Within ωB97M-V//r2SCAN+rVV10, WF6 on alpha-Al2O3(0001) bearing 5.1 singly coordinated OH and 5.1 bridging OH per nm² (associative (non-dissociative) adsorption at 0.73 nm⁻²) (remark: not checked against measurements; at best metastable, as a reacted form is lower in r2SCAN+rVV10) is found to have a ΔE_ads (negative means binding) of -1.07 eV.
An O atom (bonded to 1 Ga and 2 Zn; to 2 Ga and 2 Zn without the defect; 3.68 Å from the defect) at interstitial H (charge +1; as a hydroxyl; nearest metals Zn at 2.3 Å, Ga at 2.4 Å, Ga at 2.9 Å, Zn at 3.0 Å and Ga at 3.1 Å) in amorphous Ga-Zn-O with Ga:Zn = 2:1 was studied in r2SCAN meta-GGA (remark: not checked against measurements; a learned potential made the glass; includes a lasting rearrangement of the glass; without the cell's charged background, about 0.2 eV higher per unit of positive charge; with the core hole its sign may differ), where its initial-state O 1s binding energy relative to the average for oxygen in the defect-free film equals -0.12 eV and its initial-state chemical shift of the O 1s XPS binding energy from the same atom's defect-free value equals -0.03 eV.
The band of the symmetric C-H stretch of CH3 bonded to O (the higher in wavenumber of 2 such; one mode per cell) at the reacting site after the step O-H* + O-Hf(OMe)3* → (O)2Hf(OMe)2* + MeOH (earlier: Hf(OMe)4 monomer binds at O-H and loses OMe as MeOH) on amorphous SiO2 surface carrying 4.1 × 10¹⁴ OH/cm² (supercell cross-section 1.5 nm²) was studied in rev-vdW-DF2 (remark: such values missed their lab check in r2SCAN+rVV10; one small patch, and a learned potential made the glass; the product may have lower forms), where its harm. freq. equals 2917 cm-1.
Within rev-vdW-DF2, F atom transfer from adsorbed PF3 to the Al-terminated NiAl(100) surface, leaving PF2* (remark: this method missed its lab check; further bonds break past the saddle) is found to have an activation barrier relative to the adsorbed reactant of 0.07 eV and a TS energy vs. gas-phase reactant of -2.27 eV.
Silver diffusion via vacancies in AlIr [Pm-3m] (substitutional on the Ir site, paired with V_Ir) was studied in RPBE on r2SCAN geometries (remark: not checked against measurements; an upper bound; activation energies built on it missed their lab check), where its 3D migration barrier equals 4.20 eV and its highest transition-state energy among the impurity hops, referenced to the ground-state impurity–vacancy complex equals 2.46 eV.
Within RPBE, an ordered alloy formed by replacing 1 out of every 16 Mo atoms with Ir in Mo [Im-3m] (Mo15Ir (Pm-3m), neutral cell, [100] uniaxial tension with lateral and shear stresses relaxed) (remark: not checked against measurements; earlier instabilities weren't tested) is found to have an ideal tensile strength (first maximum of the true stress) of 21.4 GPa, a nominal tensile strain at the stress maximum of 11.2 % and a relative change in theoretical tensile strength σ_th vs. the pure host of -22.0 %.
The chlorine-scandium pair (ClO–ScZr) in monoclinic O2Zr [P21/c] (charge +1, spin 1/2, on the O site with 3 Zr at a mean 2.09 Å, about C1 symmetry, nucleus: O with 2 Zr at 2.18 to 2.26 Å, 1 Sc at 2.30 Å and 1 Cl at 2.40 Å, with the most spin) was studied in HSE06 hybrid DFT (remark: this charge is never the stable one), where its ¹⁷O principal hyperfine coupling constant (smallest in magnitude) equals 71.5 MHz, its ¹⁷O A-tensor eigenvalue of intermediate magnitude equals 72.1 MHz, its largest-magnitude principal value of the ¹⁷O hyperfine tensor equals -291 MHz and its A_iso^core(¹⁷O) equals 104 MHz.
A Cl atom (in Cl3Hf; bonded to Hf, and to Hf of the surface) of reacted HfCl4 (split into Cl3Hf (on Hf and O) and Cl (on Hf)) on bare amorphous HfO2 (coverage 0.84 per nm²) was studied in HSE06 ΔSCF on r2SCAN+rVV10 geometries (remark: not checked against measurements; one small patch, and a learned potential made the glass; other products may be lower), where its Cl 2p3/2 XPS chemical shift referenced to the Cl atom bonded to Hf in the free HfCl4 molecule equals -1.08 eV.
Within transition-state theory on PBE0-D3(BJ), the gas-phase reaction TaCl4(NHMe) → TaHCl4 + HN=CH2 (remark: not checked against measurements; the saddle lies below the separated products) is found to have a common logarithm of the unimolecular rate coefficient in the high-pressure limit (s⁻¹), 400 °C of -1.9.
A Si atom (in C8H20N2Si; bonded to 2 N, and to 2 Ir of the surface) of reacted SiH2(NEt2)2 (split into C8H20N2Si (on Ir) and 2 × H (on Ir)) on bare Ir(111) (coverage 0.63 per nm²) was studied in RPBE ΔSCF on r2SCAN+rVV10 geometries (remark: not checked against measurements; other products may be lower), where its core-level Si 2p3/2 binding-energy shift (relative to Si bonded to 2 H and 2 N in gaseous SiH2(NEt2)2, after adding the adsorbate-free surface's work function) equals -0.37 eV.
Ni diffusing along the Σ11 (113)[1-10] STGB of fcc Rh was studied in RPBE (remark: the same calculation in r2SCAN missed its lab check), where its diffusion activation energy along [1-10], including any defect formation equals 2.29 eV, its diffusion activation energy along [33-2], including any defect formation equals 2.87 eV, its activation energy in the easiest direction minus the bulk value equals -0.90 eV and its ΔQ + E_seg for the direction of lowest activation energy, with ΔQ = Q_gb − Q_bulk equals -0.98 eV.
Within RPBE + harmonic transition-state theory on rescaled r2SCAN geometries and vibrations, diffusion of interstitial helium in CTa [Fm-3m] (He partial pressure 1 bar, ideal dilute solution model, compounds not considered) (remark: not checked against measurements; the barrier differs much at the rougher settings that chose the path) is found to have a log₁₀[Φ/(atoms m⁻¹ s⁻¹)] at 100 °C of -75.6, a log₁₀[Φ/(atoms m⁻¹ s⁻¹)] at 400 °C of -34.6 and a log₁₀[Φ/(atoms m⁻¹ s⁻¹)] at 800 °C of -15.7.
Within HSE06 hybrid DFT, chromium at the gallium position (CrGa) in zinc-blende AsGa [F-43m] (charge -1, spin 2, about Cs symmetry, nucleus: As with 3 Ga at 2.41 to 2.44 Å and 1 Cr at 2.49 Å, 2.49 Å from the atom with the most spin, mean of 2 alike) is found to have a quadrupole coupling constant e²qQ/h of ⁷⁵As of -102 MHz, a quadrupolar asymmetry parameter η_Q of 0.13, a Voronoi atomic spin population ρ of -0.024 electrons, a s-orbital spin population in the atom's PAW sphere of -0.006 electrons, a p-orbital spin population in the atom's PAW sphere of -0.042 electrons and a d-orbital spin population in the atom's PAW sphere of 0.007 electrons.
HI on γ-TiAl(110), Al-terminated, precovered with I (7.3 nm⁻²) (cell cross-section 1.37 nm^2) was studied in rev-vdW-DF2 (remark: this method missed its lab check on clean surfaces; the surface itself rearranges; the layer rearranges into a lower form than its reference; the layer has a lower arrangement that the search missed; the search may have missed a lower arrangement of the layer; may include a further rebuilding of the surface), where its binding energy to the surface (negative if bound) equals -0.31 eV and its change in adsorption energy relative to the clean surface (positive = weaker binding) equals -0.02 eV.
Within rev-vdW-DF2//r2SCAN+rVV10, the etch step (*Ge)GeCl3 + H(g) → *Ge• + GeHCl3(g) (H• breaking the last Ge-Ge back bond) on H-terminated Ge(111) with one H per top-layer Ge atom (1.25 nm^2 surface supercell) (remark: r2SCAN+rVV10 missed its lab check on barriers; its electronic state is in doubt; semilocal DFT tends to lower or remove radicals' barriers) is found to have a ΔE‡ from an intermediate of 0.12 eV, an energy of the TS referenced to the separated reactants of 0.04 eV, an E_TS − E_products(ads) of 1.36 eV and an overall barrier including desorption (largest rise from any state to a later one) of 0.27 eV.
Within HSE06 on r2SCAN geometries, Sn_i in a-Si:H ([H] = 10 at.%) (total charge 0, sample mean over the set of cells) (remark: not checked against measurements; a learned potential made the glass; a saddle is unconfirmed; a lower path may be missing; the glass settles at the lowest site, which raises the barrier) is found to have a migration barrier over 10 Å from the lowest-energy site of 2.81 eV.
The carbon-nitrogen pair (CSi–NC) in 4H-CSi [P63mc] (4H structure, net charge -1, Cs-symmetric geometry) was studied in HSE06 at r2SCAN's lattice, where its interatomic distance d_C–C from the defect C, averaged over 3 adjacent C atoms equals 1.601 Å and its mean N–Si distance (defect N to 3 Si neighbours) equals 1.768 Å.
Within optB86b-vdW, a HfSSe (S-Hf-Se from the bottom) on HfS2 bilayer with the top layer displaced halfway from the AbC AbC toward the AbC BcA stacking (site order bottom to top, uppercase = anion, coherently strained layers) (remark: not checked against measurements; sensitive to the choice of valence shells) is found to have a relative stacking energy (AbC AbC taken as zero) of 25.38 meV per unit cell and an interlayer separation measured between the facing planes of atoms of 3.110 Å.
CHCN(a) → CH(a) + CN(a), CoSi2(110), Co/Si termination was studied in r2SCAN+rVV10//rev-vdW-DF2 (remark: not checked against measurements), where its reaction energy for separately adsorbed reactants and products equals 0.13 eV.
Within RPBE//rev-vdW-DF2, the reaction ScCp3* → Sc(cyclo[CCHCHCHCH])Cp2* + H* on Sc/Si-terminated ScSi(010) (axes c < a < b) (remark: an adsorbate's ring lies on the surface, and has nearly left its metal) is found to have an activation barrier relative to the adsorbed reactant of 0.56 eV.
Within r2SCAN meta-GGA, the vacancy-hydrogen pair (V_Y–H_i) in cubic O3Y2 (charge -2, C1 symmetry, local vibrational mode: the 3rd highest of 3 found about its light atoms, a bend or wag of H across its bond to O) (remark: its lab check passed, but had no case like this) is found to have a ¹⁶O → ¹⁸O isotope shift of the harmonic frequency for a nearby O atom of -3.3 cm-1.
The V_N–I complex in NTi2 [P42/mnm] (8 Ti and 3 N around the I atom, Ti of the host moved out of lattice position) was studied in r2SCAN meta-GGA (remark: rough, from a coarse k-mesh), where its relaxation volume equals 20.2 Å^3.
A Si dangling bond (backed by three Si, a model of the Pb1 centre) with added CH3 near the interface of Si4O5N2 on Si(001) (1.1 Å into the Si from interface 2) was studied in HISS (remark: one site in one model; the site was built around H, so may be tight; a lower structure may be missing; its depth differs with its charge; not checked against measurements), where its passivation reaction energy (negative if exothermic) exchanging atoms with graphite and H2 molecules (Fermi level at mid-gap of Si) equals -0.71 eV and its E(products) − E(reactants) for passivation by CH4 yielding 1/2 H2, with ε_F at silicon midgap equals 0.75 eV.
The etch step H2O2(g) → H2O (near the surface, with no covalent bond to it) + O (on the site's own Si and its neighbour Si), with the surface's Si-Si (the named bond) parted (the first reaction of H2O2 near the Si-Si chain bond of (*Si)(*SiH)2SiH) on Si(110) surface with each topmost Si atom bonded to one H atom (supercell cross-section 1.25 nm²) was studied in HSE06-D3(BJ)//r2SCAN+rVV10 (remark: its k-points omit Γ, so the gap may be too wide), where its theoretical band gap of the thin slab before the reaction step, including surface states equals 2.51 eV, its vacuum-aligned HOMO level of the starting slab equals -5.54 eV, its lowest unoccupied level of the slab relative to the vacuum level before reaction equals -3.03 eV, its theoretical E_g of the thin slab at the TS, surface states included equals 1.14 eV and its theoretical electronic gap of the thin slab model with surface-bound products, counting surface states equals 2.47 eV.
the reaction Al(EtCp)(CH3)2* → Al(CH3)2* + (EtCp)* on Al-terminated Ni2Al3(10-11) was studied in rev-vdW-DF2 (remark: this method puts whole depositions too far uphill; an adsorbate's ring lies on the surface, and has nearly left its metal), where its reaction energy for separately adsorbed reactants and products equals -0.48 eV.
Within LAK on r2SCAN geometries, an In atom (bonded to 6 O at 2.11 to 2.32 Å) in amorphous oxide with a metal composition of In:Ga:Zn = 1:3:6 (pristine, quenched model 6) (remark: such values missed their lab check, which had only other elements; a learned potential made the glass; the sign means little, as η is near 1) is found to have a C_Q (e²qQ/h) of ¹¹⁵In of -159 MHz.
A vacancy of P next to interstitial H in zinc-blende GaP [F-43m] (charge +1, spin 1/2, about Cs symmetry, nucleus: Ga with 1 H at 1.60 Å and 3 P at 2.35 to 2.36 Å, 3.91 Å from the atom with the most spin) was studied in DD-PBE0 on HSE06 geometries (remark: this charge is never the stable one), where its Voronoi atomic spin population ρ equals 0.035 electrons.
[WCl2(OH)3(H2O)]− in water (octahedrally coordinated, triplet spin state) was studied in ωB97M-V/SMD//B3LYP-D4 with no outer waters, where its partial charge on W from IAO population analysis equals 1.55 e, its mean q_IAO per Cl ligand equals -0.61 e, its mean IAO charge of the hydroxo ligands equals -0.49 e, its aqua ligand charge (IAO) equals 0.15 e, its highest IAO charge on any H atom equals 0.432 e and its W spin population equals 1.86.
Within HSE06 ΔSCF on r2SCAN geometries, an O atom (neighbours In at 2.05 Å (which has 4 O), In at 2.06 Å (5 O), In at 2.15 Å (6 O); 3.3 Å from the defect) at an O vacancy (charge +2; the missing O was bonded to 4 In; nearest metals In at 2.3 Å, In at 2.5 Å, In at 2.7 Å, In at 2.8 Å and Zn at 3.1 Å) in amorphous In-Zn oxide (In:Zn = 1:1) (remark: not checked against measurements; a learned potential made the glass; includes a lasting rearrangement of the glass; without the cell's charged background, about 0.2 eV higher per unit of positive charge) is found to have an O 1s core-level binding energy shift relative to the O average in the defect-free film of 0.32 eV.
Within DD-r2SCAN, the carbon-hydrogen pair (C_O–H_i) in HfO4Zr [Pc] (at an O site coordinated by 2 Hf and 1 Zr (mean distance 2.11 Å), magnetic moment 1 μB in charge state +2 and 0 μB in charge state +1, metastable configuration in charge state +1) (remark: it has rearranged away from the named sites; one charge is never the lowest (negative U); such values missed their lab check) is found to have an energy released on relaxing charge state +2 from the equilibrium geometry of charge state +1 to its own of 1.13 eV, a dimensionless Huang–Rhys coupling constant S for the defect relaxing in charge state +2 from its charge +1 geometry of 24, an energy of the effective phonon mode at charge +2, 1D configuration coordinate for the +2/+1 transition of 42 meV, an energy released on relaxing charge state +1 from the equilibrium geometry of charge state +2 to its own of 1.12 eV, a dimensionless Huang–Rhys coupling constant S for the defect relaxing in charge state +1 from its charge +2 geometry of 25 and an energy of the effective phonon mode at charge +1, 1D configuration coordinate for the +2/+1 transition of 38 meV.
Within ωB97X-D3(BJ), the gas-phase ligand exchange Hf(N(CH3)2)3Cp + Al(CH3)3 → Hf(N(CH3)2)2(CH3)Cp + Al(N(CH3)2)(CH3)2 is found to have an entropy of reaction at 298 K and 1 bar of -2.3 J/(mol K) and a ΔZPE of reaction of 3.3 kJ mol⁻¹.
Within r2SCAN on HSE06 geometries, the lithium-silicon pair (LiGa–SiGa) in alpha-GaN (charge +1, spin 1, about C1 symmetry, nucleus: Ga with 4 N at 1.92 to 1.95 Å, 1.95 Å from the atom with the most spin) (remark: the isotropic part lacks core polarization; in a test radical the isotropic part was over 25% off the all-electron value) is found to have a Fermi contact term for ⁶⁹Ga of -51.8 MHz and an axial hyperfine coupling constant b of ⁶⁹Ga (with A∥ = a + 2b) of 0.99 MHz.